Simulation summary

Compound & Space group & Method & Optical refractive index & Birefringence δ \\
\hline
rhombohedral ordered K$_{0.5}$Na$_{0.5}$BO$_2$ & R3 & r2SCAN, of the electrons alone, at long wavelengths & 1.531 & 0.103 \\
triclinic B$_2$Be$_2$CaO$_6$ & P$\bar{1}$ & r2SCAN, of the electrons alone, at long wavelengths & 1.669 & 0.063 \\
rhombohedral KLaO$_2$ & R$\bar{3}$m & r2SCAN, of the electrons alone, at long wavelengths & 1.862 & 0.191 \\
hexagonal AsNaSr & P$\bar{6}$2m & r2SCAN, of the electrons alone, at long wavelengths & 2.702 & 0.009 \\